* C on Si's site near the interface of nitrided SiO2 on 4H-SiC(11-20), 2.3 Å into the 4H-SiC from interface 2, at a site bonded to 3 C + 1 N: DFT-HSE06 (remark: one site in one model; this method missed its lab check) U_eff = E(q+1) + E(q−1) − 2E(q) at q = 0 3.63 eV, U_eff = E(q+1) + E(q−1) − 2E(q) at q = -1 0.05 eV